Computed values

Q: What does hybrid DFT (HSE06) give for an oxygen divacancy in monoclinic Ga2O3 (charge +1, spin 1/2, on the O site with 3 Ga at a mean 1.91 Å and the O site with 3 Ga at a mean 1.87 Å, about C1 symmetry, nucleus: Ga with 4 O at 1.83 to 1.91 Å, 5.79 Å from the atom with the most spin) (remark: this charge is never the stable one; the isotropic part lacks core polarization)?
A: The principal value of A(⁶⁹Ga) closest to zero is 35.8 MHz, the intermediate-magnitude principal value of the ⁶⁹Ga hyperfine tensor is 36.1 MHz and the principal value of A(⁶⁹Ga) with the greatest magnitude is 40.5 MHz.